Computed values

MgAl2SiAs4 (#82) by r2SCAN+rVV10 -> volume 22.9 Å³ per atom
KAu3S2 (#194) by DFT (r2SCAN) -> volume 33.1 Å³ per atom